Simulation summary

Calculations on GaAlAsP in I212121 with LDA (remark: doubtful: it includes the strain energy of another functional's geometry) yield an energy of mixing from GaAlAs2 and GaAlP2 in the P-4m2 structure of 2.880 meV/atom.